Compound, Case, Theory, Result
an isolated pair of neutral Ni and Pd atoms, lowest electronic state found, scalar-relativistic r2SCAN, energy of the next electron configuration found above the lowest (1.5 Å apart) 0.17 eV; energy of the next electron configuration found above the lowest (1.6 Å apart) 0.29 eV; energy of the next electron configuration found above the lowest (1.8 Å apart) 0.12 eV; energy of the next electron configuration found above the lowest (2 Å apart) 0.08 eV
ruthenium–cesium neutral-atom pair in isolation, lowest-energy electronic solution found, scalar-relativistic r2SCAN, energy of the next electron configuration found above the lowest (0.35 Å apart) 0.96 eV; energy of the next electron configuration found above the lowest (0.4 Å apart) 0.59 eV; energy of the next electron configuration found above the lowest (0.6 Å apart) 0.22 eV; energy of the next electron configuration found above the lowest (0.7 Å apart) 0.67 eV; energy of the next electron configuration found above the lowest (0.8 Å apart) 0.05 eV; energy of the next electron configuration found above the lowest (1.3 Å apart) 0.85 eV
oxygen–iridium neutral-atom pair in isolation, lowest-energy electronic solution found, scalar-relativistic r2SCAN, energy of the next electron configuration found above the lowest (0.3 Å apart) 0.83 eV; energy of the next electron configuration found above the lowest (0.35 Å apart) 0.54 eV; energy of the next electron configuration found above the lowest (0.4 Å apart) 0.92 eV; energy of the next electron configuration found above the lowest (0.6 Å apart) 0.21 eV; energy of the next electron configuration found above the lowest (0.7 Å apart) 0.95 eV; energy of the next electron configuration found above the lowest (1.4 Å apart) 0.73 eV
hydrogen–lithium neutral-atom pair in isolation, lowest-energy electronic solution found, scalar-relativistic r2SCAN, energy of the next electron configuration found above the lowest (0.2 Å apart) 0.83 eV; energy of the next electron configuration found above the lowest (0.25 Å apart) 0.49 eV; energy of the next electron configuration found above the lowest (0.45 Å apart) 0.29 eV; energy of the next electron configuration found above the lowest (0.5 Å apart) 0.68 eV
nickel–molybdenum neutral-atom pair in isolation, lowest-energy electronic solution found, scalar-relativistic r2SCAN, energy of the next electron configuration found above the lowest (1.5 Å apart) 0.34 eV; energy of the next electron configuration found above the lowest (1.6 Å apart) 0.23 eV; energy of the next electron configuration found above the lowest (1.8 Å apart) 0.05 eV; energy of the next electron configuration found above the lowest (2 Å apart) 0.05 eV; energy of the next electron configuration found above the lowest (2.2 Å apart) 0.01 eV
palladium–lutetium neutral-atom pair in isolation, lowest-energy electronic solution found, scalar-relativistic r2SCAN, energy of the next electron configuration found above the lowest (1.5 Å apart) 0.36 eV; energy of the next electron configuration found above the lowest (1.6 Å apart) 0.55 eV; energy of the next electron configuration found above the lowest (1.8 Å apart) 0.86 eV
helium–niobium neutral-atom pair in isolation, lowest-energy electronic solution found, scalar-relativistic r2SCAN, energy of the next electron configuration found above the lowest (1.5 Å apart) 0.93 eV; energy of the next electron configuration found above the lowest (1.6 Å apart) 0.99 eV; energy of the next electron configuration found above the lowest (1.8 Å apart) 0.81 eV; energy of the next electron configuration found above the lowest (2 Å apart) 0.55 eV; energy of the next electron configuration found above the lowest (2.2 Å apart) 0.36 eV
an isolated pair of neutral Rb and Pb atoms, lowest electronic state found, scalar-relativistic r2SCAN, energy of the next electron configuration found above the lowest (0.35 Å apart) 0.23 eV; energy of the next electron configuration found above the lowest (0.45 Å apart) 0.30 eV; energy of the next electron configuration found above the lowest (0.5 Å apart) 0.84 eV; energy of the next electron configuration found above the lowest (0.6 Å apart) 0.04 eV; energy of the next electron configuration found above the lowest (0.7 Å apart) 0.13 eV; energy of the next electron configuration found above the lowest (0.8 Å apart) 0.79 eV
iron–rhenium neutral-atom pair in isolation, lowest-energy electronic solution found, scalar-relativistic r2SCAN, energy of the next electron configuration found above the lowest (0.4 Å apart) 0.41 eV; energy of the next electron configuration found above the lowest (0.45 Å apart) 0.13 eV; energy of the next electron configuration found above the lowest (0.5 Å apart) 0.31 eV; energy of the next electron configuration found above the lowest (0.6 Å apart) 0.68 eV; energy of the next electron configuration found above the lowest (0.7 Å apart) 0.12 eV; energy of the next electron configuration found above the lowest (0.8 Å apart) 0.13 eV
scandium–arsenic neutral-atom pair in isolation, lowest-energy electronic solution found, scalar-relativistic r2SCAN, energy of the next electron configuration found above the lowest (1 Å apart) 0.73 eV; energy of the next electron configuration found above the lowest (1.1 Å apart) 0.31 eV; energy of the next electron configuration found above the lowest (1.3 Å apart) 0.52 eV; energy of the next electron configuration found above the lowest (1.4 Å apart) 0.36 eV; energy of the next electron configuration found above the lowest (1.6 Å apart) 0.13 eV; energy of the next electron configuration found above the lowest (1.8 Å apart) 0.35 eV
an isolated pair of neutral F and K atoms, lowest electronic state found, scalar-relativistic r2SCAN, energy of the next electron configuration found above the lowest (0.45 Å apart) 0.46 eV; energy of the next electron configuration found above the lowest (0.6 Å apart) 0.74 eV; energy of the next electron configuration found above the lowest (0.7 Å apart) 0.86 eV
antimony–barium neutral-atom pair in isolation, lowest-energy electronic solution found, scalar-relativistic r2SCAN, energy of the next electron configuration found above the lowest (0.35 Å apart) 0.65 eV; energy of the next electron configuration found above the lowest (0.6 Å apart) 0.24 eV; energy of the next electron configuration found above the lowest (0.8 Å apart) 0.27 eV; energy of the next electron configuration found above the lowest (0.9 Å apart) 0.26 eV; energy of the next electron configuration found above the lowest (1 Å apart) 0.69 eV; energy of the next electron configuration found above the lowest (1.1 Å apart) 0.47 eV
molybdenum–indium neutral-atom pair in isolation, lowest-energy electronic solution found, scalar-relativistic r2SCAN, energy of the next electron configuration found above the lowest (1.4 Å apart) 0.03 eV; energy of the next electron configuration found above the lowest (1.5 Å apart) 0.66 eV; energy of the next electron configuration found above the lowest (1.8 Å apart) 0.41 eV; energy of the next electron configuration found above the lowest (2 Å apart) 0.25 eV; energy of the next electron configuration found above the lowest (2.2 Å apart) 0.68 eV; energy of the next electron configuration found above the lowest (2.4 Å apart) 0.26 eV
nickel–rubidium neutral-atom pair in isolation, lowest-energy electronic solution found, scalar-relativistic r2SCAN, energy of the next electron configuration found above the lowest (0.25 Å apart) 0.68 eV; energy of the next electron configuration found above the lowest (0.35 Å apart) 0.91 eV; energy of the next electron configuration found above the lowest (0.4 Å apart) 0.46 eV; energy of the next electron configuration found above the lowest (0.45 Å apart) 0.95 eV; energy of the next electron configuration found above the lowest (0.5 Å apart) 0.07 eV; energy of the next electron configuration found above the lowest (0.6 Å apart) 0.25 eV
an isolated pair of neutral Ge and Y atoms, lowest electronic state found, scalar-relativistic r2SCAN, energy of the next electron configuration found above the lowest (2 Å apart) 0.69 eV; energy of the next electron configuration found above the lowest (2.2 Å apart) 0.19 eV
indium–tin neutral-atom pair in isolation, lowest-energy electronic solution found, scalar-relativistic r2SCAN, energy of the next electron configuration found above the lowest (0.8 Å apart) 0.21 eV; energy of the next electron configuration found above the lowest (0.9 Å apart) 0.94 eV; energy of the next electron configuration found above the lowest (1.2 Å apart) 0.09 eV; energy of the next electron configuration found above the lowest (1.3 Å apart) 0.75 eV; energy of the next electron configuration found above the lowest (2 Å apart) 0.35 eV; energy of the next electron configuration found above the lowest (2.2 Å apart) 0.20 eV